Computed values

YAl3N4 in Cm, Cd on Al's site, an ordered alloy, on the 2a site with 4 N neighbours at a mean 1.96 Å by r2SCAN → distance from the Cd atom to its nearest neighbour, N (charge 0) 2.22 Å, displacement of the Cd atom from the lattice site (charge 0) 0.12 Å, distance from the Cd atom to its nearest neighbour, N (charge -1) 2.25 Å, displacement of the Cd atom from the lattice site (charge -1) 0.07 Å